Task: estimate the ωB97M-V/SMD//B3LYP-D4 result for the third transition state in the aqueous cleavage of the Si-Si bond of SiH(SiH3)2-SiH3 (a cluster model of silicon) by F⁻ (1 further explicit water, etchant at 1 mol/L, associative path; at this point: Si-O forms and H transfer).
Answer: IAO charge on the central Si atom 0.74 e, IAO partial charge of the leaving silicon atom -0.07 e and Si-O Wiberg bond order (forming bond) 0.32

Task: estimate the ωB97M-V/SMD//B3LYP-D4 result for the third transition state in the aqueous cleavage of the Si-Sb bond of SiF3-SbH2 (a cluster model of antimony-doped silicon) by OH⁻ (3 further explicit waters, etchant at 1 mol/L, associative path; at this point: H transfer).
Answer: IAO charge on the central Si atom 2.09 e and IAO partial charge of the leaving antimony atom -0.59 e

Q: What does ωB97M-V/SMD//B3LYP-D4 give for the third transition state in the aqueous cleavage of the Si-Si bond of SiF-Si at a corner of a ten-atom cage cut from silicon and capped with H, as on a (111) face (a cluster model of silicon) by F⁻ with NH4⁺ (3 further explicit waters, etchant at 1 mol/L, its parts already together, associative path; at this point: H transfer)?
A: The IAO charge on the central Si atom is 1.19 e and the IAO partial charge of the leaving silicon atom is -0.13 e.

Task: estimate the ωB97M-V/SMD//B3LYP-D4 result for the third transition state in the aqueous cleavage of the Si-Si bond of Si(OH)F-Si on an edge of a ten-atom cage cut from silicon and capped with H, as on a (100) face (a cluster model of silicon) by water (helped by H3PO4) (3 further explicit waters, etchant at 1 mol/L, associative path; at this point: H transfer).
Answer: IAO charge on the central Si atom 1.59 e and IAO partial charge of the leaving silicon atom -0.22 e

Task: estimate the ωB97M-V/SMD//B3LYP-D4 result for the third transition state in the aqueous cleavage of the Si-Ge bond of Si(GeH3)(OH)2-GeH3 (a cluster model of SiGe) by water (6 further explicit waters, in pure water, associative path; at this point: H transfer).
Answer: IAO charge on the central Si atom 1.56 e and IAO partial charge of the leaving germanium atom -0.19 e

Task: estimate the ωB97M-V/SMD//B3LYP-D4 result for the second intermediate in the aqueous cleavage of the Si-Si bond of Si(NH2)3-SiH3 (a cluster model of silicon-rich nitride) by water (3 further explicit waters, in pure water, associative path; at this point: with the bond broken and a new group on the center).
Answer: IAO charge on the central Si atom 1.83 e, IAO partial charge of the leaving silicon atom -0.23 e and Wiberg bond index (WBI) for the new Si-O bond 0.78

Task: estimate the ωB97M-V/SMD//B3LYP-D4 result for the third transition state in the aqueous cleavage of the Si-Si bond of SiH(OH)2-SiH3 (a cluster model of silicon) by OH⁻ with N(CH3)4⁺ (3 further explicit waters, etchant at 1 mol/L, its parts already together, associative path; at this point: H transfer).
Answer: IAO charge on the central Si atom 1.64 e and IAO partial charge of the leaving silicon atom -0.05 e

Q: What does ωB97M-V/SMD//B3LYP-D4 give for the third transition state for cleavage of the Si-Ge bond of Si(OH)$_3$-GeH$_3$, a cluster model of SiGe, by HF$_2$⁻ in the presence of NH$_4$⁺ in aqueous solution (3 further explicit waters, etchant at 1 mol/L, its parts already together, associative path; at this point: 2 H transfers)?
A: The IAO charge on the central Si atom is 1.96 e and the IAO partial charge of the leaving germanium atom is -0.12 e.

Q: What does ωB97M-V/SMD//B3LYP-D4 give for the fourth first-order saddle point for rupture of the Si-Ge bond of the SiF$_3$-Ge(SiH$_3$)$_3$ cluster (a model of SiGe) by OH⁻ in aqueous solution (3 further explicit waters, etchant at 1 mol/L, associative path; at this point: H transfer)?
A: The IAO charge on the central Si atom is 2.02 e and the IAO partial charge of the leaving germanium atom is -0.60 e.

Task: estimate the ωB97M-V/SMD//B3LYP-D4 result for the second intermediate in the aqueous cleavage of the Si-Ge bond of Si(GeH3)3-GeH3 (a cluster model of SiGe) by OH⁻ with N(CH3)4⁺ (3 further explicit waters, etchant at 1 mol/L, its parts already together, associative path; at this point: with the bond broken and a new group on the center).
Answer: IAO charge on the central Si atom 0.60 e, IAO partial charge of the leaving germanium atom -0.37 e and Wiberg bond index (WBI) for the new Si-O bond 0.74

Q: What does ωB97M-V/SMD//B3LYP-D4 give for the second intermediate in the aqueous cleavage of the Si-Sb bond of SiH2(OH)-SbH2 (a cluster model of antimony-doped silicon) by water (helped by NH3) (3 further explicit waters, etchant at 1 mol/L, associative path; at this point: with the bond broken and a new group on the center)?
A: The IAO charge on the central Si atom is 1.36 e and the IAO partial charge of the leaving antimony atom is -0.55 e.

Task: estimate the ωB97M-V/SMD//B3LYP-D4 result for the fifth transition state in the aqueous cleavage of the Si-N bond of SiF3-NHSiH3 (a cluster model of silicon nitride) by H3PO4 (4 further explicit waters, etchant at 1 mol/L, associative path; at this point: Si-N breaks).
Answer: IAO charge on the central Si atom 2.01 e and IAO partial charge of the leaving nitrogen atom -1.03 e

Q: What does ωB97M-V/SMD//B3LYP-D4 give for the third TS in the Si-Ge bond-breaking reaction between OH⁻(aq) and the SiGe model cluster SiH(GeH$_3$)(SiH$_3$)-GeH$_3$ (3 further explicit waters, etchant at 1 mol/L, associative path; at this point: H transfer)?
A: The IAO charge on the central Si atom is 0.72 e and the IAO partial charge of the leaving germanium atom is -0.10 e.

Q: What does ωB97M-V/SMD//B3LYP-D4 give for the third transition state in the aqueous cleavage of the Si-Si bond of SiH2-Si on an edge of a ten-atom cage cut from silicon and capped with H, as on a (100) face (a cluster model of silicon) by OH⁻ with N(CH3)4⁺ (3 further explicit waters, etchant at 1 mol/L, its parts already together, associative path; at this point: H transfer)?
A: The IAO charge on the central Si atom is 0.86 e and the IAO partial charge of the leaving silicon atom is -0.19 e.